Pd2YSi2 (I4/mmm, #139), lattice fixed to that of ZrPd2Si2 by LDA => density of states within about 0.2 eV of the Fermi level 0.536 states/eV per atom
Pb5C4Ge (I-4, #82) by optB88-vdW => density of states within about 0.2 eV of the Fermi level 0.051 states/eV per atom
RhPt2Zn (Cmmm), -4.5% biaxial strain in the (001) plane, other dimensions held by LDA => density of states within about 0.2 eV of the Fermi level 0.681 states/eV per atom, mean Fermi velocity 5.459 10⁵ m/s, energy relative to the unstrained cell 126.1 meV/atom, mean in-plane stress, positive in tension -36.42 GPa
CdIr2Sn2 (P-3m1) by SCAN => density of states within about 0.2 eV of the Fermi level 0.354 states/eV per atom